[DFT (PBEsol)] anti-CdI2-type Ti2O (P-3m1), +1% biaxial strain in the (0001) plane: density of states within about 0.2 eV of the Fermi level = 0.364 states/eV per atom, energy relative to the unstrained cell = 2.529 meV/atom, mean in-plane stress, positive in tension = 3.477 GPa
[optB86b-vdW] alpha-Sr2VO4 (I4/mmm), -0.75% biaxial strain in the (110) plane: density of states within about 0.2 eV of the Fermi level = 0.330 states/eV per atom, spin polarisation near the Fermi level = 82.58 %, largest spin moment on one atom = 0.748 μB
[DFT (r2SCAN)] tetragonal Sc2ZnSn (P4/mmm), on the lattice of Sc2ZnPb: density of states within about 0.2 eV of the Fermi level = 0.539 states/eV per atom, mean Fermi velocity = 3.467 10⁵ m/s
[DFT-LDA] orthorhombic ZrHfSiGe (Pmm2): density of states within about 0.2 eV of the Fermi level = 0.385 states/eV per atom
[DFT (PBEsol)] tetragonal PdNiGeSi (P4mm): density of states within about 0.2 eV of the Fermi level = 0.299 states/eV per atom, shear modulus (Hill average) = 43.76 GPa, Young's modulus (Hill average) = 120.4 GPa, elastic constant C11 = 171.5 GPa, elastic constant C12 = 161.5 GPa, elastic constant C13 = 127.1 GPa
[PBE+D3(BJ)] tetragonal Sn4C3Ge (P-4m2): density of states within about 0.2 eV of the Fermi level = 0.128 states/eV per atom
[PBE+D3(BJ)] trigonal WReS3Se (P3m1): density of states within about 0.2 eV of the Fermi level = 0.407 states/eV per atom
[DFT (PBEsol)] monoclinic Co2PtNiSi4 (Pm), -1% biaxial strain in the (010) plane: density of states within about 0.2 eV of the Fermi level = 0.257 states/eV per atom, energy relative to the unstrained cell = 1.402 meV/atom, mean in-plane stress, positive in tension = -2.082 GPa